Calculated properties

r²SCAN predicts that a substitutional sodium impurity at the zirconium site in ordered Hf0.5Zr0.5O2 [P21, No. 4] (ordered alloy) (remark: the spin is unsure) has an unpaired-spin count for q = 0 of 1, an unpaired-spin count for q = -1 of 0.0, an unpaired-spin count for q = -2 of 1, an unpaired-spin count for q = -3 of 0.0 and a Na site-projected magnetic moment inside the PAW augmentation sphere, defect charge 0 of 0.00 μB.
r²SCAN gives a substitutional lithium impurity at the zinc site in ZnO an unpaired-spin count for q = 0 of 1 and an unpaired-spin count for q = -1 of 0.0.
r²SCAN+rVV10 gives a substitutional copper impurity at the zinc site in ZnTe an unpaired-spin count for q = 0 of 1, an unpaired-spin count for q = -1 of 0.0 and a Cu site-projected magnetic moment inside the PAW augmentation sphere, defect charge 0 of 0.14 μB.
r²SCAN predicts that K on Al's site in alpha-Al2O3 [R-3c] has an unpaired-spin count for q = -1 of 1 and an unpaired-spin count for q = -2 of 0.0.
r²SCAN+rVV10 gives Nb on Ge's site in α-GeTe [R3m] (remark: the spin is unsure) an unpaired-spin count for q = +2 of 1, an unpaired-spin count for q = +1 of 2, an unpaired-spin count for q = 0 of 3, a Nb site-projected magnetic moment inside the PAW augmentation sphere, defect charge +2 of 0.95 μB, a Nb site-projected magnetic moment inside the PAW augmentation sphere, defect charge +1 of 1.46 μB and a Nb site-projected magnetic moment inside the PAW augmentation sphere, defect charge 0 of 1.89 μB.
r²SCAN predicts that a substitutional boron impurity at the hafnium site in t-HfO2 has an unpaired-spin count for q = +3 of 0.0, an unpaired-spin count for q = +2 of 1, an unpaired-spin count for q = +1 of 0.0 and an unpaired-spin count for q = -1 of 0.0.
r²SCAN predicts that a substitutional titanium impurity at the carbon site in 3C-SiC (remark: the spin is unsure) has an unpaired-spin count for q = +3 of 1, an unpaired-spin count for q = +2 of 0.0 and a Ti site-projected magnetic moment inside the PAW augmentation sphere, defect charge +3 of 0.42 μB.
r²SCAN gives Na on Al's site in CuAu-ordered GaAlAs2 [P-4m2] (an ordered alloy) an unpaired-spin count for q = -1 of 1 and an unpaired-spin count for q = -2 of 0.0.
r²SCAN predicts that a substitutional ruthenium impurity at the zirconium site in monoclinic ZrO2 [P21/c, No. 14] (remark: the spin is unsure) has an unpaired-spin count for q = +4 of 0.0, an unpaired-spin count for q = +3 of 1, an unpaired-spin count for q = +2 of 2, an unpaired-spin count for q = +1 of 3, an unpaired-spin count for q = 0 of 2 and an unpaired-spin count for q = -1 of 1.
r²SCAN predicts that a substitutional arsenic impurity at the beryllium site in wurtzite BeO [P63mc, No. 186] has an unpaired-spin count for q = -5 of 0.0, an As site-projected magnetic moment inside the PAW augmentation sphere, defect charge +2 of 0.20 μB and an As site-projected magnetic moment inside the PAW augmentation sphere, defect charge 0 of 0.40 μB.
r²SCAN predicts that the molybdenum interstitial in B-Ta2O5 (remark: the spin is unsure; a lower state may be missing) has an unpaired-spin count for q = 0 of 0.0, a Mo site-projected magnetic moment inside the PAW augmentation sphere, defect charge +5 of 0.79 μB, a Mo site-projected magnetic moment inside the PAW augmentation sphere, defect charge +4 of 1.52 μB, a Mo site-projected magnetic moment inside the PAW augmentation sphere, defect charge +3 of 2.17 μB, a Mo site-projected magnetic moment inside the PAW augmentation sphere, defect charge +2 of 1.54 μB and a Mo site-projected magnetic moment inside the PAW augmentation sphere, defect charge +1 of 0.80 μB.
r²SCAN predicts that a substitutional titanium impurity at the zirconium site in ZrSiO4 [I41/amd, No. 141] (remark: the spin is unsure) has an unpaired-spin count for q = 0 of 0.0, an unpaired-spin count for q = -1 of 1, an unpaired-spin count for q = -2 of 2, a Ti site-projected magnetic moment inside the PAW augmentation sphere, defect charge -1 of 0.92 μB and a Ti site-projected magnetic moment inside the PAW augmentation sphere, defect charge -2 of 1.55 μB.
r²SCAN+rVV10 predicts that the chromium interstitial in tellurobismuthite (Bi2Te3) (remark: a lower state may be missing) has an unpaired-spin count for q = +3 of 3, an unpaired-spin count for q = +2 of 4, an unpaired-spin count for q = +1 of 5, a Cr site-projected magnetic moment inside the PAW augmentation sphere, defect charge +3 of 3.10 μB, a Cr site-projected magnetic moment inside the PAW augmentation sphere, defect charge +2 of 3.41 μB and a Cr site-projected magnetic moment inside the PAW augmentation sphere, defect charge +1 of 3.65 μB.
r²SCAN+rVV10 gives Mo on In's site in In3AlAs4 [P-43m] (an ordered alloy) (remark: the spin is unsure) an unpaired-spin count for q = +1 of 2 and a Mo site-projected magnetic moment inside the PAW augmentation sphere, defect charge +1 of 1.68 μB.
r²SCAN predicts that Rh on Si's site in alpha-Si3N4 [P31c] (on the 6c site with 4 N neighbours at a mean 1.74 Å) (remark: the spin is unsure) has an unpaired-spin count for q = +1 of 0.0, an unpaired-spin count for q = 0 of 1, an unpaired-spin count for q = -3 of 0.0, an unpaired-spin count for q = -4 of 1 and an unpaired-spin count for q = -5 of 0.0.
r²SCAN+rVV10 predicts that a substitutional hafnium impurity at the germanium site in ordered GeSe0.75S0.25 [P-1, No. 2] (ordered alloy, Wyckoff position 2i with 1 S and 2 Se neighbors at an average distance of 2.53 Å) (remark: a lower state may be missing; the spin is unsure) has an unpaired-spin count for q = +2 of 0.0, an unpaired-spin count for q = +1 of 1, an unpaired-spin count for q = 0 of 2 and a Hf site-projected magnetic moment inside the PAW augmentation sphere, defect charge +1 of 0.40 μB.
r²SCAN gives a substitutional magnesium impurity at the gallium site in beta-Ga2O3 [C2/m, No. 12] (4i Wyckoff site, 6 O neighbours, mean distance 2.00 Å) an unpaired-spin count for q = 0 of 1 and an unpaired-spin count for q = -1 of 0.0.
r²SCAN predicts that Fe on Ti's site in cubic SrTiO3 [Pm-3m] has an unpaired-spin count for q = +1 of 3, an unpaired-spin count for q = -1 of 5, an unpaired-spin count for q = -2 of 4, a Fe site-projected magnetic moment inside the PAW augmentation sphere, defect charge +1 of 2.54 μB, a Fe site-projected magnetic moment inside the PAW augmentation sphere, defect charge -1 of 4.08 μB and a Fe site-projected magnetic moment inside the PAW augmentation sphere, defect charge -2 of 3.77 μB.
r²SCAN+rVV10 predicts that the iron interstitial in 3R-MoS2 (remark: a lower state may be missing) has an unpaired-spin count for q = +2 of 4, an unpaired-spin count for q = +1 of 3, an unpaired-spin count for q = 0 of 2, an unpaired-spin count for q = -1 of 1, an unpaired-spin count for q = -2 of 0.0 and a Fe site-projected magnetic moment inside the PAW augmentation sphere, defect charge +2 of 3.28 μB.
r²SCAN+rVV10 gives As on Mo's site in 2H-MoSe2 [P63/mmc] (remark: the spin is unsure) an unpaired-spin count for q = 0 of 1, an unpaired-spin count for q = -1 of 0.0 and an As site-projected magnetic moment inside the PAW augmentation sphere, defect charge 0 of 0.00 μB.
r²SCAN+rVV10 gives a substitutional gold impurity at the cadmium site in CdTe an unpaired-spin count for q = 0 of 1 and an unpaired-spin count for q = -1 of 0.0.
r²SCAN predicts that interstitial Zn in tetragonal PbTiO3 [P4mm] (remark: a lower state may be missing) has an unpaired-spin count for q = +2 of 0.0 and an unpaired-spin count for q = +1 of 1.
r²SCAN+rVV10 predicts that F on Se's site in GeAsSe [Pnna] has an unpaired-spin count for q = +1 of 0.0, an unpaired-spin count for q = 0 of 1, an unpaired-spin count for q = -1 of 0.0 and a F site-projected magnetic moment inside the PAW augmentation sphere, defect charge 0 of 0.05 μB.
r²SCAN predicts that the phosphorus interstitial in GaN (remark: the spin is unsure; a lower state may be missing; the guest may have taken a host atom's site) has an unpaired-spin count for q = +5 of 0.0.
r²SCAN+rVV10 predicts that a substitutional germanium impurity at the selenium site in gamma-InSe [R3m, No. 160] (3a site, CN = 3 (In), d_avg = 2.65 Å) has an unpaired-spin count for q = 0 of 0.0, an unpaired-spin count for q = -1 of 1, an unpaired-spin count for q = -2 of 0.0 and a Ge site-projected magnetic moment inside the PAW augmentation sphere, defect charge -1 of 0.21 μB.
r²SCAN gives In on Si's site in GeSi3 [P-4m2] (an ordered alloy, on the 2g site with 2 Si + 2 Ge neighbours at a mean 2.38 Å) an unpaired-spin count for q = 0 of 1, an unpaired-spin count for q = -1 of 0.0 and an In site-projected magnetic moment inside the PAW augmentation sphere, defect charge 0 of 0.06 μB.
r²SCAN+rVV10 predicts that a substitutional potassium impurity at the indium site in InP has an unpaired-spin count for q = 0 of 0.0, an unpaired-spin count for q = -1 of 1 and an unpaired-spin count for q = -2 of 0.0.
r²SCAN gives the nickel interstitial in tetragonal BaTiO3 (remark: the perfect host is probably unstable at 0 K; a lower state may be missing) an unpaired-spin count for q = +4 of 2, an unpaired-spin count for q = +3 of 1, an unpaired-spin count for q = +2 of 0.0, an unpaired-spin count for q = +1 of 1, a Ni site-projected magnetic moment inside the PAW augmentation sphere, defect charge +4 of 0.70 μB and a Ni site-projected magnetic moment inside the PAW augmentation sphere, defect charge +3 of 0.61 μB.
r²SCAN gives a substitutional vanadium impurity at the aluminum site in AlN an unpaired-spin count for q = +2 of 0.0, an unpaired-spin count for q = +1 of 1, an unpaired-spin count for q = 0 of 2, an unpaired-spin count for q = -1 of 3, a V site-projected magnetic moment inside the PAW augmentation sphere, defect charge +1 of 0.96 μB and a V site-projected magnetic moment inside the PAW augmentation sphere, defect charge 0 of 1.80 μB.
r²SCAN gives chromium at a substitutional site in Ge an unpaired-spin count for q = 0 of 2, an unpaired-spin count for q = -1 of 3, a Cr site-projected magnetic moment inside the PAW augmentation sphere, defect charge 0 of 2.76 μB and a Cr site-projected magnetic moment inside the PAW augmentation sphere, defect charge -1 of 2.96 μB.
r²SCAN predicts that a substitutional cadmium impurity at the silicon site in Si2ON2 [Cmc21, No. 36] has an unpaired-spin count for q = -1 of 1, an unpaired-spin count for q = -2 of 0.0 and an unpaired-spin count for q = -4 of 0.0.
r²SCAN predicts that the carbon interstitial in zinc-blende BN (remark: the spin is unsure; a lower state may be missing) has an unpaired-spin count for q = +2 of 0.0, an unpaired-spin count for q = +1 of 1, an unpaired-spin count for q = 0 of 0.0, an unpaired-spin count for q = -1 of 1, an unpaired-spin count for q = -2 of 0.0 and a C site-projected magnetic moment inside the PAW augmentation sphere, defect charge +1 of 0.06 μB.